DFT results

- surface reaction SiH4_ads → SiH3_ads + H_ads on Mo(110) with 10.7 × 10¹⁴ cm⁻² of preadsorbed O, surface cell area 1.12 nm²: rev-vdW-DF2 (remark: not checked against measurements; an adsorbed state may be short-lived; it may split as it lands; the layer rearranges into a lower form than its reference; the layer rearranges into a higher form than its reference, and a lower one may exist; the layer has a lower arrangement that the search missed) reaction energy (each species adsorbed separately) -1.04 eV
- amorphous InGaZnO4 with a low mass density of 4.75 g cm⁻³, O atom (bonded to 1 In, 1 Ga and 1 Zn; 3.73 Å from the defect) at interstitial H (charge +1; as a hydroxyl; nearest metals Ga at 2.5 Å, Ga at 2.7 Å, In at 2.8 Å, Ga at 3.3 Å and Ga at 3.9 Å): LAK on r2SCAN geometries (remark: such values missed their lab check; a learned potential made the glass; includes a lasting rearrangement of the glass) quadrupole coupling C_Q of ¹⁷O 5.16 MHz
- a free-standing (010) film of 10 cation layers cut from β (C2/m) Ga2O3, indexed on a 12.2 × 3.0 × 5.8 Å cell, with 7 HF taken up on each face per 69 Å² cell: r2SCAN+rVV10 (remark: not checked against measurements) mean bond length of O bound to 3 cations (at the surface) 1.89 Å, mean Bader charge of O bound to 3 cations (at the surface) -1.28 e, mean bond length of OH bound to 2 cations (at the surface) 1.91 Å, mean Bader charge of OH bound to 2 cations (at the surface) -0.63 e, mean bond length of H2O bound to 1 cation (at the surface) 2.01 Å, mean Bader charge of H2O bound to 1 cation (at the surface) 0.08 e
- 4H-SiC [P63mc], Ni on Si's site, 4H polytype, hexagonal (h) Si site, charge -1, 3 unpaired electrons, no free-carrier scattering, 1e20 defects/cm³: PBEsol (partly with r2SCAN force constants) + T-matrix and Boltzmann transport (remark: the same calculation in r2SCAN missed its lab check on dopants that give free carriers; the defect's scattering is probably a little low; leaves out scattering by the defect's spin or reorientation; from a small supercell, whose images affect the defect strongly) mean phonon-defect scattering rate from the force-constant change alone (2 THz) 0.062 ns⁻¹, mean phonon-defect scattering rate from the force-constant change alone (3 THz) 0.33 ns⁻¹, mean phonon-defect scattering rate from the force-constant change alone (4 THz) 1.1 ns⁻¹, mean phonon-defect scattering rate from the force-constant change alone (6 THz) 11 ns⁻¹, mean phonon-defect scattering rate from the force-constant change alone (8 THz) 96 ns⁻¹, mean phonon-defect scattering rate from the force-constant change alone (12 THz) 76 ns⁻¹